PBEsol run on ordered GaP0.875As0.125 [Fmm2, No. 42] finished: volume = 20 Å³ per atom
SevenNet-l3i5 (machine-learned potential) run on BaPbScTiO6 [F-43m, No. 216] finished: volume = 14 Å³ per atom
SCAN+rVV10 run on ScBiTe [P4/nmm, No. 129] finished: formation energy = -0.8 eV per atom
r²SCAN run on ZrSi3C2Ge2 [Cm, No. 8], under 1.5 GPa pressure finished: density = 4.844 g/cm³, mean distance to the nearest neighbour = 2.069 Å, mean distance from the Zr site to its first shell of neighbours = 2.465 Å
HSE06+D3(BJ) run on C22H12Te4 [P-1] (remark: doubtful: the cell isn't fully relaxed) finished: computed band gap = 1.4 eV
HSE06 run on YScTl2Se4 [P2/m, No. 10] finished: computed band gap = 1.3 eV
SG4 run on Pb2CuInO3S [P4/nmm] finished: volume = 16 Å³ per atom
PBEsol run on Fe7Al [I4/mmm, No. 139], (001) plane strained biaxially by +2.4% finished: magnetic moment = 1.9 μB per atom
vdW-DF3-opt2 run on ordered Hf0.5Zr0.5S [Pmma, No. 51] finished: formation energy = -1.7 eV per atom
r²SCAN run on NiAg8In5 [Amm2, No. 38] finished: volume = 19 Å³ per atom
optB86b-vdW run on C12H6Te6 [C2/c] finished: hole mass (harmonic mean over directions) = 0.913 m_e
SevenNet-0 (machine-learned potential) run on ordered WAl0.5In0.5S4 [C2/m, No. 12], C2/m-type order, 0% pairs of dissimilar atoms finished: volume = 21 Å³ per atom
HSE06 run on NbSTe [Cm, No. 8], under 1.5 GPa pressure finished: computed band gap = 0.0 eV
r²SCAN run on ordered MnS0.5Se0.5 [I41/amd, No. 141] (remark: not the ground state) finished: density = 4.788 g/cm³, mean distance to the nearest neighbour = 2.605 Å, lattice constant a = 5.357 Å, lattice constant c = 10.68 Å, mean distance from the Mn site to its 6 nearest neighbours = 2.677 Å
TM run on Fe3GeO4 [I-42m, No. 121] (remark: not the ground state) finished: density of states within about 0.2 eV of the Fermi level = 0.482 states/eV per atom, spin polarisation near the Fermi level = -100 %, largest spin moment on one atom = 3.644 μB
r2SCAN+D3(BJ) run on ordered Al0.5Ga0.5N [P21/m, No. 11] finished: density = 3.717 g/cm³, mean distance to the nearest neighbour = 1.837 Å, lattice constant a = 4.822 Å, lattice constant b = 2.881 Å, lattice constant c = 8.208 Å, β of the conventional cell = 102.3 °